Calculated properties

cubic Ta (Im-3m), hop of a single Ru impurity into an adjacent Ta vacancy, jump distance 2.86 Å, fractional displacement (0.5, 0.5, 0.5)
functional: RPBE
remark: not checked against measurements
migration barrier: 1.25 eV

cubic Rh (Fm-3m), hop of a single Mo impurity into an adjacent Rh vacancy, jump distance 2.69 Å, fractional displacement (0, 0.5, 0.5)
functional: RPBE
remark: not checked against measurements
migration barrier: 2.00 eV

cubic Au (Fm-3m), hop of a single Hf impurity into an adjacent Au vacancy, jump distance 2.92 Å, fractional displacement (0, 0.5, 0.5)
functional: DFT (r2SCAN)
remark: not checked against measurements; may depend on the cell's size
migration barrier: 1.14 eV

cubic Cu (Fm-3m), hop of a single V impurity into an adjacent Cu vacancy, jump distance 2.53 Å, fractional displacement (0, 0.5, 0.5)
functional: DFT (r2SCAN)
remark: not checked against measurements; sensitive to the k-points; not relaxed in its magnetic state
migration barrier: 0.52 eV

tetragonal intermetallic Os2Al3 (I4/mmm), hop of a host Al atom into an adjacent Al vacancy, Al(2a) → Al(4e) jump, d = 2.78 Å, fractional displacement (0, 0, 0.2)
functional: RPBE
remark: not checked against measurements
migration barrier: 1.92 eV
energy barrier for the reverse jump: 0.64 eV

cubic intermetallic LiAl (Fd-3m), hop of a host Li atom into an adjacent Li vacancy, jump distance 2.75 Å, fractional displacement (-0.25, 0.25, 0.25)
functional: RPBE
remark: not checked against measurements
migration barrier: 0.10 eV

PdSi (Pnma), jump of one host Si atom into a neighboring Si vacancy, 3.54 Å jump with fractional vector -0.5, 0, 0.36
functional: RPBE
remark: not checked against measurements
migration barrier: 1.38 eV

orthorhombic HfSi (hafnium silicide) (Pnma), hop of a host Si atom into an adjacent Si vacancy, jump distance 2.45 Å, fractional displacement (-0.09, 0.5, 0.28)
functional: DFT (r2SCAN)
remark: not checked against measurements
migration barrier: 0.96 eV

Al3Zr (I4/mmm), jump of one host Zr atom into a neighboring Zr vacancy, 4 Å jump with fractional vector 0, -1, 0, D023 structure
functional: DFT-PBEsol
remark: not checked against measurements; may depend on the cell's size; the crystal distorts easily, so it may depend on the cell; another atom leaves its site on the way; the jump passes through an intermediate minimum
migration barrier: 5.43 eV

cubic intermetallic AuAl2 (Fm-3m), hop of a host Au atom into an adjacent Au vacancy, jump distance 4.25 Å, fractional displacement (0, 0.5, 0.5)
functional: RPBE
remark: not checked against measurements
migration barrier: 2.54 eV

orthorhombic LuSi (lutetium silicide) (Cmcm), hop of a host Lu atom into an adjacent Lu vacancy, jump distance 3.43 Å, fractional displacement (0, -0.28, -0.5)
functional: RPBE
remark: not checked against measurements
migration barrier: 2.76 eV

cubic Al (Fm-3m), hop of a host Al atom into an adjacent Al vacancy, jump distance 2.83 Å, fractional displacement (0, 0.5, 0.5)
functional: DFT-PBEsol
remark: not checked against measurements
migration barrier: 0.60 eV

orthorhombic Ru2Si (ruthenium silicide) (Pnma), hop of a host Si atom into an adjacent Si vacancy, jump distance 3.47 Å, fractional displacement (-0.5, 0, -0.3)
functional: DFT (r2SCAN)
remark: not checked against measurements
migration barrier: 3.18 eV

cubic intermetallic Al3Sc (Pm-3m), hop of a host Sc atom into an adjacent Sc vacancy, jump distance 4.09 Å, fractional displacement (1, 0, 0)
functional: DFT-PBEsol
remark: not checked against measurements; may depend on the cell's size; another atom leaves its site on the way
migration barrier: 5.41 eV

hexagonal intermetallic Al5W (P6_322), hop of a host Al atom into an adjacent Al vacancy, jump between Al Wyckoff positions from 2b to 6g, length 2.75 Å, fractional displacement (0.34, 0.34, 0.25)
functional: RPBE
remark: not checked against measurements
migration barrier: 0.69 eV
energy barrier for the reverse jump: 0.49 eV

tetragonal Zr2Si (zirconium silicide) (I4/mcm), hop of a host Si atom into an adjacent Si vacancy, jump distance 2.65 Å, fractional displacement (0, 0, -0.5)
functional: RPBE
remark: not checked against measurements
migration barrier: 1.52 eV

tetragonal LaSi2 (lanthanum silicide) (I4_1/amd), hop of a host Si atom into an adjacent Si vacancy, jump distance 2.44 Å, fractional displacement (-0.5, 0, 0.08)
functional: DFT-PBEsol
remark: not checked against measurements
migration barrier: 0.30 eV

cubic intermetallic Al2Lu (Fd-3m), hop of a host Lu atom into an adjacent Lu vacancy, jump distance 3.34 Å, fractional displacement (0.25, 0.25, 0.25)
functional: DFT (r2SCAN)
remark: not checked against measurements
migration barrier: 0.92 eV

hexagonal Ru (P6_3/mmc), hop of a single Al impurity into an adjacent Ru vacancy, jump distance 2.7 Å, fractional displacement (1, 1, 0)
functional: DFT-PBEsol
remark: not checked against measurements
migration barrier: 0.84 eV

trigonal intermetallic Cu2Al3 (P-3m1), hop of a host Cu atom into an adjacent Cu vacancy, jump distance 4.14 Å, fractional displacement (0.33, 0.67, -0.68)
functional: DFT-PBEsol
remark: not checked against measurements; the jump passes through an intermediate minimum
migration barrier: 1.55 eV

trigonal intermetallic Pd2Al3 (P-3m1), hop of a host Al atom into an adjacent Al vacancy, Al(2d) → equivalent Al(2d), d = 2.86 Å, jump vector (0.33, 0.67, -0.29) in units of a, b, c
functional: RPBE
remark: not checked against measurements
migration barrier: 0.66 eV

cubic intermetallic Zr3Al (Pm-3m), hop of a host Zr atom into an adjacent Zr vacancy, jump distance 3.1 Å, fractional displacement (0.5, 0, 0.5)
functional: RPBE
remark: not checked against measurements
migration barrier: 0.99 eV

cubic intermetallic IrAl (Pm-3m), hop of a host Ir atom into an adjacent Ir vacancy, jump distance 2.99 Å, fractional displacement (1, 0, 0)
functional: DFT (r2SCAN)
remark: not checked against measurements
migration barrier: 5.11 eV

PtAl (P213), jump of one host Pt atom into a neighboring Pt vacancy, 3.02 Å jump with fractional vector 0.19, -0.31, 0.5
functional: DFT-PBEsol
remark: not checked against measurements
migration barrier: 2.37 eV